Calculated properties

a free-standing (011) slab of polar orthorhombic (Pca21) ZrO2 with 8 cation layers (polar axis c, in-plane lattice relaxed, with areas as cut, bare, faces named by its polarization as cut) was studied in r2SCAN+rVV10 (remark: not checked against measurements), where its energy of the crystal that it was cut from relative to the bulk monoclinic (P21/c) phase equals 34.8 meV per cation.
One H2O molecule in a-La2O3 (at one cell's lowest site, centred 2.64 Å from the nearest atom of the undisturbed glass, closest contact H to O 1.54 Å, at rest) was studied in r2SCAN+rVV10 (remark: a learned potential made the glass; for the intact gas, which may also react with the glass; a structure isn't fully relaxed), where its harmonic wavenumber of the guest with the glass held still (highest mode) equals 2780 cm-1, its harmonic wavenumber of the guest with the glass held still (2nd highest mode) equals 2380 cm-1, its harmonic wavenumber of the guest with the glass held still (3rd highest mode) equals 1580 cm-1, its harmonic wavenumber of the guest with the glass held still (4th highest mode) equals 1050 cm-1, its harmonic wavenumber of the guest with the glass held still (5th highest mode) equals 1050 cm-1 and its harmonic wavenumber of the guest with the glass held still (6th highest mode) equals 880 cm-1.
Within rev-vdW-DF2, subsurface interstitial S under the Al-terminated RuAl(100) surface (1.4 S atoms/nm², most stable site 2.15 to 4.3 Å deep) is found to have a largest displacement of a host atom of 0.76 Å and a strain energy of the host lattice of 3.56 eV.
The reaction [C4H9O3P]H* + MoCl5 → [C4H9O3P]MoCl4* + HCl at a full inhibitor layer of butylphosphonic acid (bound by BuPO3H2 → PC4H10O3* + ½ H2; 5.6 per nm²), less one molecule per cell, on clean TiN (100) facet (1.78 nm² cell) was studied in optB88-vdW//r2SCAN+rVV10 (remark: not checked against measurements; other bonds change too), where its reaction energy (from the separated reactants to the adsorbed products) equals -0.46 eV.
Within PBEsol on HSE06 geometries, P on Al's site in wurtzite AlN [P63mc] (charge -1, spin 1/2, about Cs symmetry, nucleus: Al with 4 N at 1.87 to 1.90 Å, 5.81 Å from the atom with the most spin, mean of 2 alike) (remark: this charge is never the stable one; rough, as it's sensitive to the k-mesh; the isotropic part lacks core polarization) is found to have an isotropic ²⁷Al hyperfine coupling a of 8.95 MHz and an axial ²⁷Al hyperfine coupling b (A∥ = a + 2b) of 0.27 MHz.
HfO2 in the polar orthorhombic Pca2_1 structure with Y replacing 3.12% and Gd replacing 3.12% of the cations, charge-balanced by vacancies on 1.56% of the O sites (stress-free, one quasi-random Hf30YGdO63 cell, uniform polarization reversal with oxygen crossing the cation planes, through Pbcm) was studied in DFT-r2SCAN (remark: the same calculation in r2SCAN+rVV10 missed its lab check; real films switch at far lower fields), where its intrinsic coercive field from the path's steepest slope (forward) equals 19.2 MV/cm and its intrinsic coercive field from the path's steepest slope (backward) equals 19.1 MV/cm.
Within PBE0-D3(BJ)//ωB97X-D3(BJ), the gas-phase dissociation HfCl(OMe) → HfCl + OCH3 (remark: not checked against measurements; the spin-orbit correction may lower a closed shell slightly too much) is found to have a bond dissociation energy at 0 K of 5.15 eV.
Within HISS, the Sc–vacancy complex (Sc(Ga)–V(N)) in wurtzite gallium nitride [P6_3mc] (net spin 1 μB at charge 0 and 2 μB at charge -1) (remark: the spin is unsure; such barriers missed their lab check, and real ones can be far lower) is found to have a classical capture barrier from the configuration-coordinate curves (electron capture at charge 0) of 0.01 eV and a Marcus capture barrier (electron capture at charge 0) of 0.01 eV.
Within DFT-PBEsol, Be(i) diffusion in HfO2 (hafnia) [Pca2_1] (path: the lowest for long-range travel along one line, charge +2) (remark: not checked against measurements) is found to have a migration barrier of 0.83 eV, a migration volume (positive if pressure raises the barrier) of -0.4 Å³, a slope of the migration barrier with tensile biaxial strain in the (001) plane of 13 meV/% and a slope of the migration barrier with tensile strain under uniaxial stress along [100] of 18 meV/%.
Within HSE06 ΔSCF on r2SCAN geometries, the Ge–O complex (Ge(Ga)–O(i)) in monoclinic gallium(III) oxide (charge +1, on the Ga site with 6 O at 1.94 to 2.08 Å and the O site with 3 Ga at 1.84 to 1.94 Å, atom: O with 1 O at 1.43 Å and 1 Ge at 1.85 Å, part of the defect) (remark: such values missed their lab check) is found to have a core-level O 1s binding-energy shift (relative to the mean over O's sites in the perfect crystal) of 2.08 eV.
Within a collision-limit estimate on ωB97M-V//PBE0-D3(BJ), the gas-phase reaction Ag(hfac)(OH2) → Ag(hfac) + H2O (hfac: hexafluoroacetylacetonato) (remark: not checked against measurements) is found to have a log10 of an upper bound on the high-pressure rate constant in s⁻¹ (200 °C) of 10.2, a log10 of an upper bound on the high-pressure rate constant in s⁻¹ (300 °C) of 11.3 and a log10 of an upper bound on the high-pressure rate constant in s⁻¹ (400 °C) of 12.0.
Within PBEsol on rescaled r2SCAN geometries, a free-standing 1.23 nm thick (100) film of Ag [Fm-3m] (6 atomic layers, 300 K, current along [001]) (remark: not checked against measurements) is found to have a ballistic conductance per width of 12.5 G₀/nm, a ballistic conductance per cross-sectional area of 0.795 ×10¹⁵ S/m², a ratio to the bulk's ballistic conductance per area of 0.914 and a ratio to the bulk's conductivity (at the same constant relaxation time) of 0.866.
Within ωB97M-V//ωB97X-D3(BJ), the gas-phase electron-impact dissociative ionization e + SiS2 → SiS⁺ + S + 2e (remark: not checked against measurements) is found to have a thermochemical threshold energy at 0 K of 13.59 eV.
Within RPBE, the W adatom on Si-terminated W5Si3-type W5Si3(110) (top atoms shifted to the lowest form found in the cut's own cell) (remark: not checked against measurements) is found to have an effective formation energy (against the bulk, stoichiometric crystal at 300 °C) of 1.85 eV.
Within PBEsol on r2SCAN geometries, Ru(i) diffusion in TiAlN2 [I4_1/amd] (an ordered alloy) (remark: not checked against measurements) is found to have a migration barrier (along [100]) of 1.49 eV, a migration barrier (in all three dimensions) of 1.54 eV and a solution energy at the highest saddle (against bulk Ru) of 10.65 eV.
Within DFT-r2SCAN, an O atom (bonded to 2 In and 1 Ga; 2.93 Å from the defect) at an O vacancy holding two H (charge 0; as two H on metals; the missing O was bonded to 1 In and 2 Ga; nearest metals Ga at 1.9 Å, Ga at 2.0 Å, In at 2.2 Å, In at 3.5 Å and Ga at 3.7 Å) in amorphous In-Ga-O with In:Ga = 1:1 (remark: not checked against measurements; a learned potential made the glass; with the core hole its sign may differ) is found to have an initial-state O 1s binding-energy shift (relative to its element's mean in the defect-free film) of 0.06 eV and an initial-state O 1s binding-energy shift (relative to the same atom without the defect) of 0.02 eV.